Calculated properties

## Zn2SiO4 [I-42m]
LDA results
electron effective mass m*: 0.36 m_0

## K₂Li₂ThS₄ [C2/m, monoclinic]
PBEsol results
remark: doubtful
electron effective mass m*: 0.90 m_0

## InGaAs₂O₈ [P1̄, triclinic]
optB86b-vdW results
electron effective mass m*: 0.23 m_0

## SrCaMg₄P₂As₂ [Cm, monoclinic]
vdW-DF results
remark: doubtful
electron effective mass m*: 0.37 m_0

## In₆GaP₄As₃ [R3m, rhombohedral]
r²SCAN+D3(BJ)-ATM results
electron effective mass m*: 0.05 m_0

## MgHg₂ZnTe₄ [I4̄2m, tetragonal]
LDA results
electron effective mass m*: 0.04 m_0

## CuGaSTe [I2₁2₁2₁, orthorhombic]
r²SCAN results
electron effective mass m*: 0.12 m_0

## ZrTeHI [R3m, rhombohedral]
rVV10 results
electron effective mass m*: 0.65 m_0

## BaSrPH [P6₃mc, hexagonal]
r²SCAN results
electron effective mass m*: 1.45 m_0

## BaPb₂O₃ [Immm, orthorhombic]
r²SCAN+rVV10 results
electron effective mass m*: 0.29 m_0

## BaMgPtO₃ [C2/m, monoclinic]
PBEsol results
remark: doubtful
electron effective mass m*: 0.44 m_0

## Mg₄ZnO₅ [I4/m, tetragonal]
r²SCAN results
electron effective mass m*: 0.35 m_0